First-principles data

Calculations on MgCdTeS (Cm) with DFT-PBEsol yield an effective mass of electrons of 0.15 mₑ.
With DFT-PBEsol, we obtain for ordered CdS0.75Te0.25(11-20) (R3m) (t_film = 8.5 Å) an IP of 5.64 eV.
With hybrid DFT (HSE06), we obtain for IrRb4O4 (I4/m) (remark: not the ground state) a maximum spin magnetic moment on a single atom of 1.443 μ_B.
With vdW-DF-cx, we obtain for a neutral native Cu interstitial in H2CuFe2As2O10 (P-1) (34-atom host supercell) (remark: not the ground state; doubtful: the moment doesn't fit the electron count, so bands are partly filled on this k-mesh) a total spin magnetic moment of the cell of 17.61 μ_B and a maximum spin magnetic moment on a single atom of 3.948 μ_B.
With BEEF-vdW, we obtain for the (110) surface of Cr3GaC (Cmcm) (10.9 Å film) (remark: doubtful: it includes the strain energy of another functional's geometry) a surface formation energy of 2.36 J/m^2.
Calculations on MoNb4Ge3(101) (I4/mcm) (t_film = 6.8 Å) with DFT (r2SCAN) yield an electron work function of 4.02 eV.
Calculations on a Gd-for-Cd substitution in monteponite (cadmium monoxide) (site fraction 1/16) with MS0 yield an average DOS within approximately ±0.4 eV of the Fermi level of 0.037 states/eV per atom, a spin polarization ratio near the Fermi energy of -0.10 %, a total spin magnetic moment of the cell of 6.997 μ_B and a maximum spin magnetic moment on a single atom of 6.814 μ_B.
Calculations on a neutral Zn vacancy (site 2 of 3) in Ga3Zn4Sr2Ge (C222) (30-atom host supercell) with mBEEF yield an average DOS within approximately ±0.4 eV of the Fermi level of 0.385 states/eV per atom.
With HISS, we obtain for Al4Ag5(100) (I4/mmm) (t_film = 8.7 Å) a theoretical band-gap energy of 0.00 eV.
Calculations on a neutral Cd vacancy (site 2 of 4) in Zn2Cd4S5Te (Cm) (24-atom host supercell) with DFT-PBEsol (remark: doubtful: it relaxed to a cell whose proportions differ from the given one's by over 8%) yield a total spin magnetic moment of the cell of 0.666 μ_B and a maximum spin magnetic moment on a single atom of 0.100 μ_B.
With hybrid DFT (HSE06), we obtain for Hg8N4ICl3 (P-3m1) an atomic volume of 27.1 Å³/atom.
With DFT (r2SCAN), we obtain for Ce2CuPtIn (Pmc21) an energy relative to the composition-weighted average of Ce2Pt2In and Ce2Cu2In in their P4/mbm forms of -23.26 meV per atom.
Calculations on NiNb2Ge2 (C2/m) with HSE12s yield an average DOS within approximately ±0.2 eV of the Fermi level of 0.188 states/eV per atom.
Calculations on NbZr4N4 (I4/m) with DFT-PBEsol yield an atomic volume of 12.7 Å³/atom.
With hybrid DFT (HSE06), we obtain for a neutral Fe vacancy in Ba3MgFe2O9 (P-3m1) (30-atom cell) a theoretical widest band gap in the vicinity of the Fermi level of 1.591 eV, a theoretical energy gap between occupied and unoccupied states of 1.591 eV, a total spin magnetic moment of the cell of 2 μ_B and a maximum spin magnetic moment on a single atom of 2.758 μ_B.
Calculations on ordered MoSi0.5Ge1.5 (Cm) with DFT (r2SCAN) yield an E_form of -0.17 eV atom⁻¹.
Calculations on manganese disulphide (P-3m1) with rVV10 yield a magnetic moment per atom of 0.97 μB per atom.
With DFT (r2SCAN), we obtain for Al2InP2As(010) (Cm) (t_film = 10.0 Å) an electron affinity (EA) of 4.29 eV.
With DFT (LDA), we obtain for Sr2Cu3O5 (Immm) an atomic volume of 11.8 Å³/atom.
Calculations on a Rb-for-Ba substitution in double perovskite ReCaBa2O6 (Fm-3m) (site fraction 1/8) with hybrid DFT (HSE06) (remark: doubtful: it includes the strain energy of another functional's geometry) yield a substitution energy E_sub of 1.84 eV.
With HSE12, we obtain for InGa2As2Sb (I-4m2) an effective mass of electrons of 0.04 mₑ.
With DFT (r2SCAN), we obtain for the (11-20) surface of CsAcTe2 (R-3m) (4.8 Å film) a surface formation energy of 0.37 J/m^2.
With MACE-MPA-0 (machine-learned potential), we obtain for a Pt-for-Pd substitution (5-fold site) in AlPd3Sr2Si4 (C222) (site fraction 1/9) a substitution energy E_sub of -0.67 eV.
Calculations on alpha-SnS (Pnma) with hybrid DFT (HSE06) yield a theoretical widest band gap in the vicinity of the Fermi level of 1.343 eV and a theoretical energy gap between occupied and unoccupied states of 1.343 eV. Measurements on it find a band gap of 1.07 eV.